Calculated properties

| Formula | Case | Functional | Remark | Result |
|---|---|---|---|---|
| BH2F(ads) → BH2(ads) + F(ads) on the Mo(110) surface | - | r2SCAN+rVV10//rev-vdW-DF2 | not checked against measurements | ΔE_r (each adsorbed species calculated separately) -0.41 eV |
| bare Ru(0001) | reaction Ru(dmbd)(CO)3 → Ru(dmbd)(CO)2* + CO* (Ru(dmbd)(CO)3 = tricarbonyl(2,3-dimethylbutadiene)ruthenium) at a full inhibitor layer of aniline (bound by aniline → C6H6N* + ½ H2; 1.9 per nm²), less one molecule per cell,, 1.57 nm² cell | optB88-vdW//r2SCAN+rVV10 | not checked against measurements | ΔE_r for forming the adsorbed products from the non-interacting reactants -4.04 eV |